First-principles data

Task: estimate the ωB97M-V//ωB97X-D3(BJ) result for the gas-phase F-loss channel [PFBr$_{2}$]⁺ → [PBr$_{2}$]⁺ + F (remark: not checked against measurements).
Answer: dissociation energy D_0 3.50 eV

Q: What does ωB97M-V//ωB97X-D3(BJ) give for the SH⁻ + PCl$_{2}$ fragmentation channel of gas-phase PCl$_{2}$(SH)⁻ (remark: not checked against measurements)?
A: The dissociation energy D_0 is 1.75 eV.

Q: What does ωB97M-V//ωB97X-D3(BJ) give for the gas-phase dissociation SnCl(OMe)⁺ → SnCl⁺ + OCH3 (remark: not checked against measurements)?
A: The dissociation energy D_0 is 1.24 eV.

Task: estimate the ωB97M-V//ωB97X-D3(BJ) result for the gas-phase dissociation NbCl4(SMe)⁺ → NbCl4 + SMe⁺ (remark: not checked against measurements).
Answer: dissociation energy D_0 2.30 eV

Q: What does ωB97M-V//ωB97X-D3(BJ) give for the gas-phase dissociation MoO2Cl(OMe)⁺ → MoO2(OMe)⁺ + Cl (remark: not checked against measurements)?
A: The dissociation energy D_0 is 2.16 eV.

Task: estimate the ωB97M-V//ωB97X-D3(BJ) result for the gas-phase dissociation CHFI2⁺ (rearranged) → CFI2⁺ + H (remark: not checked against measurements).
Answer: dissociation energy D_0 2.38 eV

Task: estimate the ωB97M-V//ωB97X-D3(BJ) result for the gas-phase dissociation FeCp(SiH3)(CO)⁺ (rearranged) → FeCp(SiH3) + CO⁺ (remark: not checked against measurements; a ground state's spin is unsure).
Answer: dissociation energy D_0 8.21 eV

Q: What does ωB97M-V//ωB97X-D3(BJ) give for the gas-phase dissociation AlMe2(tBu)⁻ → AlMe(tBu)⁻ + CH3 (remark: not checked against measurements; the ion is at best metastable)?
A: The dissociation energy D_0 is 2.51 eV.

Task: estimate the ωB97M-V//ωB97X-D3(BJ) result for the gas-phase dissociation AlCp⁺ → Al⁺ + Cp (remark: not checked against measurements).
Answer: dissociation energy D_0 2.07 eV

Q: What does ωB97M-V//ωB97X-D3(BJ) give for the gas-phase dissociation Rh(MeCp)(CO)2⁺ → Rh(CO)2 + MeCp⁺ (remark: not checked against measurements; a ground state's spin is unsure)?
A: The dissociation energy D_0 is 4.59 eV.

Task: estimate the ωB97M-V//ωB97X-D3(BJ) result for HSCH$_{2}$CH$_{2}$SH⁺ → SH⁺ + CH$_{2}$CH$_{2}$SH (gas phase) (parent molecule: 1,2-ethanedithiol) (remark: not checked against measurements).
Answer: dissociation energy D_0 4.99 eV

Q: What does ωB97M-V//ωB97X-D3(BJ) give for loss of H⁻ from gaseous Mo(O)HCl⁻ to give MoOCl (remark: not checked against measurements)?
A: The dissociation energy D_0 is 3.97 eV.

Q: What does ωB97M-V//ωB97X-D3(BJ) give for the gas-phase dissociation SiMe3(CF3)⁺ → SiMe3 + CF3⁺ (remark: not checked against measurements)?
A: The dissociation energy D_0 is 3.30 eV.

Q: What does ωB97M-V//ωB97X-D3(BJ) give for the gas-phase dissociation WF5(NHtBu)⁻ → WF5⁻ + NHtBu (remark: not checked against measurements)?
A: The dissociation energy D_0 is 3.56 eV.

Q: What does ωB97M-V//ωB97X-D3(BJ) give for the gas-phase F-loss channel [CFBrI]⁺ → [CBrI]⁺ + F (remark: not checked against measurements)?
A: The dissociation energy D_0 is 5.01 eV.

Q: What does ωB97M-V//ωB97X-D3(BJ) give for the gas-phase dissociation WCl5(PMe3)⁻ → WCl4(PMe3) + Cl⁻ (remark: not checked against measurements)?
A: The dissociation energy D_0 is 2.28 eV.

Task: estimate the ωB97M-V//ωB97X-D3(BJ) result for TiCl$_{3}$(NSi$_{2}$H$_{6}$)⁺ → TiCl$_{3}$⁺ + NSi$_{2}$H$_{6}$ (gas phase) (remark: not checked against measurements; the ion is at best metastable).
Answer: dissociation energy D_0 3.15 eV

Q: What does ωB97M-V//ωB97X-D3(BJ) give for the reaction ScH⁺(g) → Sc⁺(g) + H(g) (remark: not checked against measurements)?
A: The dissociation energy D_0 is 2.53 eV.

Task: estimate the ωB97M-V//ωB97X-D3(BJ) result for the gas-phase dissociation Zn(CH2Ph)Cl⁻ → Zn(CH2Ph)⁻ + Cl (remark: not checked against measurements).
Answer: dissociation energy D_0 3.80 eV

Task: estimate the ωB97M-V//ωB97X-D3(BJ) result for the gas-phase dissociation Co(tBu-dad)⁺ → Co + tBu-dad⁺ (tBu-dad: 1,4-di-tert-butyl-1,4-diazabutadiene) (remark: not checked against measurements).
Answer: dissociation energy D_0 5.23 eV

Task: estimate the ωB97M-V//ωB97X-D3(BJ) result for the gas-phase dissociation i-C3F7CN⁺ (much stretched) → CF3CF(CF2)CN + F⁺ (parent molecule: heptafluoroisobutyronitrile) (remark: not checked against measurements; DFT may falsely share the charge between the ion's pieces).
Answer: dissociation energy D_0 10.40 eV

Q: What does ωB97M-V//ωB97X-D3(BJ) give for the gas-phase dissociation Ru(EtCp)Et(CO)2⁺ → Ru(EtCp)(CO)2 + C2H5⁺ (remark: not checked against measurements)?
A: The dissociation energy D_0 is 2.75 eV.

Task: estimate the ωB97M-V//ωB97X-D3(BJ) result for the gas-phase dissociation GeCl3(OSiH3)⁻ → GeCl2(OSiH3) + Cl⁻ (remark: not checked against measurements).
Answer: dissociation energy D_0 2.09 eV

Q: What does ωB97M-V//ωB97X-D3(BJ) give for the gas-phase dissociation ReO(OH)⁻ → ReO + OH⁻ (remark: not checked against measurements; a ground state's spin is unsure; lacks the spin-orbit correction)?
A: The dissociation energy D_0 is 4.90 eV.

Task: estimate the ωB97M-V//ωB97X-D3(BJ) result for the gas-phase dissociation P(vinyl)2⁻ → P(vinyl)⁻ (rearranged) + C2H3 (remark: not checked against measurements).
Answer: dissociation energy D_0 3.80 eV

Task: estimate the ωB97M-V//ωB97X-D3(BJ) result for the gas-phase dissociation Ru(allyl)2(CO)⁺ → Ru(allyl)(CO) + allyl⁺ (remark: not checked against measurements).
Answer: dissociation energy D_0 4.04 eV

Q: What does ωB97M-V//ωB97X-D3(BJ) give for the dissociation of Ni(C$_{2}$H$_{4}$)⁺ into Ni⁺ and C$_{2}$H$_{4}$ in the gas phase (remark: not checked against measurements; unsure, as CCSD(T) disagrees)?
A: The dissociation energy D_0 is 2.15 eV.

Q: What does ωB97M-V//ωB97X-D3(BJ) give for the gas-phase dissociation AlEt2⁺ → AlEt + C2H5⁺ (remark: not checked against measurements)?
A: The dissociation energy D_0 is 3.64 eV.

Task: estimate the ωB97M-V//ωB97X-D3(BJ) result for the gas-phase dissociation SiF2(OiPr)⁺ → SiF2 + OiPr⁺ (rearranged) (remark: not checked against measurements; unsure, as CCSD(T) disagrees).
Answer: dissociation energy D_0 0.82 eV

Task: estimate the ωB97M-V//ωB97X-D3(BJ) result for the gas-phase Br-loss channel [InHBr]⁺ → [InH]⁺ + Br (remark: not checked against measurements).
Answer: dissociation energy D_0 2.93 eV

Q: What does ωB97M-V//ωB97X-D3(BJ) give for the separation of the isolated, weakly bound cluster anion N$_{2}$H⁻ into N$_{2}$ and H⁻ (parent molecule: diazenyl radical) (remark: not checked against measurements)?
A: The dissociation energy D_0 is 0.05 eV.

Task: estimate the ωB97M-V//ωB97X-D3(BJ) result for the gas-phase dissociation InMe2(hfac)⁺ → InMe2⁺ + hfac (hfac: hexafluoroacetylacetonato) (remark: not checked against measurements).
Answer: dissociation energy D_0 1.40 eV